Calculated properties

With r2SCAN, we obtain for CrInCu2S4 (Pm) a mean atomic volume of 18 Å³/atom.